Calculated properties

## pseudomorphic Al0.25Ga0.75As on GaAs(001), interstitial H (charge -1; 4.8 Å into the Al0.25Ga0.75As from the interface; nearest its centre are H at 0.0 Å, Al at 1.7 Å and Ga at 2.5 Å) in a stack
PBEsol on HSE06 geometries results
remark: atoms' shifts narrowly missed their lab check; one small model of the interface; the alloy is an ordered stand-in
defect-induced Ga 2p XPS binding energy shift in the initial-state approximation, averaged over 4 atoms located 4.6 Å from the center of the defect: -0.20 eV
initial-state Ga 2p BE with the defect minus that without it, for one atom 4.7 Å from the defect center: -0.18 eV

## a-Al2O3/a-InGa3Zn2O8 stack, O vacancy (charge 0; 1.9 Å into the amorphous Al2O3 from the interface; nearest its centre are Ga at 1.8 Å, Al at 2.0 Å and Al at 2.3 Å) in a stack
PBEsol on HSE06 geometries results
remark: atoms' shifts narrowly missed their lab check; one small model of the interface
initial-state Ga 2p BE with the defect minus that without it, for one atom 1.8 Å from the defect center: -0.15 eV
initial-state Al 2p BE with the defect minus that without it, for one atom 2.0 Å from the defect center: 0.84 eV
initial-state Al 2p BE with the defect minus that without it, for one atom 2.3 Å from the defect center: 0.45 eV
initial-state O 1s BE with the defect minus that without it, for one atom 2.4 Å from the defect center: 0.38 eV
initial-state O 1s BE with the defect minus that without it, for one atom 2.6 Å from the defect center: 0.69 eV
initial-state O 1s BE with the defect minus that without it, for one atom 2.7 Å from the defect center: 0.48 eV